Calculated properties

1. hydroxylated α-cristobalite SiO₂(101) with 4.9 single silanols per nm², reaction O-TaCl4* + AlEt3 → O-TaEtCl3* + AlEt2Cl (ligand swap with a co-reactant; following O-H* + TaCl5 → O-TaCl4* + HCl; the grafted Ta is bonded to one O and one OH of the surface), surface supercell of 1.63 nm²: r2SCAN+rVV10 (remark: not checked against measurements) reactant adsorption energy (negative if bound) -1.34 eV, reaction energy ΔE, separated reactants → separated products -0.30 eV, energy change from the separated reactants to the separated products, at the energetically preferred site found -0.52 eV, ΔE_rxn from the separated reactants to the adsorbed products, prior to desorption -1.76 eV, desorption energy of the gaseous product 1.46 eV
2. Si0.5Ge0.5(100)-(2×1), with one H on each dimer atom, etch step (*Ge)2(*SiH)Ge• + CH3F(g) → (*Ge)2(*SiH)GeF + CH3(g) (the dangling bond taking F from CH3F), 1.22 nm² cell: HSE06-D3(BJ)//r2SCAN+rVV10 with a ωB97M-V cluster correction (remark: not checked against measurements; one random arrangement of the alloy) E_ads of the reactant (negative if bound) -0.21 eV, overall reaction energy (isolated reactants to isolated products) 0.09 eV, ΔE (separated reactants → adsorbed products) -0.07 eV, desorption energy of the gas-phase product 0.16 eV